Computed values

Compound, Space group, Case, Method, Mean atomic volume [A^3/atom]
Al6Ca10Ge9, "R-3m, No. 166", -, r2SCAN, 23.4
Lu2SiI2, "R-3m, No. 166", -, r2SCAN, 31.8
Si8Te7S, R3m, -, r2SCAN+rVV10, 24.3
Gd2SrSe4, "I-42d, No. 122", -, r2SCAN, 25.5
Al7YN8, "Cm, No. 8", -, r2SCAN, 11.3
TiGe, "Pnma, No. 62", no spin, r2SCAN, 15.9
Sc2AsTe, R-3m, -, r2SCAN+rVV10, 22.7
Zn3In2Te6, Cm, -, r2SCAN, 32.2
InCu3, "Pmmn, No. 59", -, r2SCAN, 13.8
Ti2Sc2O7, "C2/m, No. 12", -, r2SCANh, 13.0
As2TeS2, "C2/m, No. 12", -, r2SCAN+rVV10, 24.7
TaNi5Cu2, I4/mmm, -, r2SCAN, 11.5